{"formula": "Si dangling bond (backed by three Si) near the interface of HfO2/SiO2 on Si(001) (model 2)", "case": "0.8 Å inside the Si from interface 1, where its top (001) surface meets SiO2", "xc": "HISS", "remark": "one site in one model; the same calculation in HSE06 failed its lab check", "E(+1/0) − EV, with EV of Si [eV]": 0.15, "E(0/-1) − EV, with EV of Si [eV]": 1.16}
{"formula": "AlH2I on Al-terminated γ-TiAl(110)", "xc": "r2SCAN+rVV10//rev-vdW-DF2", "remark": "the same calculation in rev-vdW-DF2 missed its lab check; a bond is so stretched that an adsorbate may be little more than its pieces; the slab's lower magnetic state isn't used", "adsorption energy E_ads (negative = bound) [eV]": -2.50, "energy of formation from Al(s), HI(g) and H2(g) [eV]": -2.49}
{"formula": "dissociation of adsorbed HCl into adsorbed Cl and H on Al/Co-terminated CoAl(110)", "xc": "harmonic transition-state theory on rev-vdW-DF2", "remark": "this method missed its lab check on barriers; the saddle is mainly another motion than the bond's breaking", "log10(kf/s⁻¹) at 200 °C": 11.9, "log10(kf/s⁻¹) at 300 °C": 12.0, "log10(kf/s⁻¹) at 400 °C": 12.0, "log10 of the reverse rate coefficient in s⁻¹ per surface site at 300 °C, for unit coverages of the reacting species": -4.3, "log10 of the probability of reaction per surface impingement from the gas at 300 °C": -0.2}
{"formula": "N adsorbed on clean Mo(110), coverage 10.7 nm⁻²", "case": "surface unit cell of 0.84 nm²", "xc": "r2SCAN+rVV10", "remark": "a rebuilt layer, which a real surface needn't reach; from a provisional projection", "mean ICOHP per N–Mo bond, added N with 3 Mo neighbours [eV]": -5.60, "mean N-Mo bond order (ICOBI) for added N bonded to 3 Mo": 0.84}
{"formula": "uncovered (111) face of copper", "case": "O atom (bonded to H and O, and to Cu of the surface) of intact adsorbed H2O2, adsorption density 1.14 nm⁻²", "xc": "r2SCAN ΔSCF on r2SCAN+rVV10 geometries", "remark": "at best metastable, as a reacted form is lower", "binding energy Eb of the oxygen 1s level with respect to the Fermi energy after calibration to one experimental line [eV]": 533.07}
{"formula": "unsupported 10-cation-layer slab model of the rutile (P42/mnm) TiO2 (001) surface", "case": "double-sided adsorption, 2 H2O per side per (2×2) cell of 84 Å²", "xc": "PBEsol on r2SCAN+rVV10 geometries", "remark": "the same calculation in r2SCAN+rVV10 missed its lab check", "specific surface energy (mean of both faces, relative to the crystal and free H2O at 0 K) [J m-2]": 0.83, "integral adsorption energy per H2O, starting from the uncovered film (negative for exothermic uptake) [eV]": -1.259}
{"formula": "clean (0001) face of Al2O3 in the alpha phase", "case": "C atom (bonded to H, 2 C and Ru; one of 8 alike) of intact adsorbed Ru(EtCp)2, adsorption density 0.73 nm⁻²", "xc": "r2SCAN ΔSCF on r2SCAN+rVV10 geometries", "remark": "its lab check passed, but had no case like this", "C 1s binding energy (referenced to the vacuum level of the adsorbate-free surface, calibrated to one measured line) [eV]": 290.15}
{"formula": "bare m-HfO2(001) + 2.8 HCl(ads)/nm² in a rearranged geometry", "case": "surface unit cell of 1.05 nm²", "xc": "r2SCAN+rVV10", "remark": "from a provisional projection", "avg. ICOHP (O–Hf back bonds, intact), before modification, surface O binding 1 added H [eV]": -6.96, "mean ICOHP of the intact O–Hf back bonds after modification, for surface O bonded to 1 added H [eV]": -4.58}